wurtzite gallium mononitride [P6₃mc, no. 186], complex of a N vacancy defect and a Ge atom occupying a Ga lattice site, spin state with total moment 0 μB for defect charge +2 and 1 μB for defect charge +1, metastable form of the defect at charge +1 | r2SCAN + one-dimensional multiphonon theory with HSE06 coupling (remark: the pair isn't bound at some charges; from an extrapolated curve; such values missed their lab check badly, and real capture can be far faster) | direct multiphonon-emission cross section for conduction-band electron capture at room temperature, q = +2: 1.8e-13 cm²
4H-carborundum, complex of a native C interstitial and a Sc atom occupying a Si lattice site, Si site with quasi-cubic stacking, spin magnetic moments of 1 μB in the 0 charge state and 0 μB in the -1 charge state, with the -1 state in a metastable atomic configuration | DD-r2SCAN + one-dimensional multiphonon theory with HSE06 coupling (remark: such values missed their lab check badly, and real capture can be far faster) | direct multiphonon-emission cross section for conduction-band electron capture at room temperature, q = 0: 9.8e-17 cm²